cubic BaMoO3, +0.5% uniaxial strain parallel to [001]
functional: WC
density of states N(E) averaged over approximately EF ± 0.2 eV: 0.370 states/eV per atom
strain energy Es: 0.212 meV per atom
longitudinal stress in uniaxial tension (+) or compression (−): 1.176 GPa

GaHg3Sr (I4mm)
functional: HSEsol
calculated bandgap energy: 0.00 eV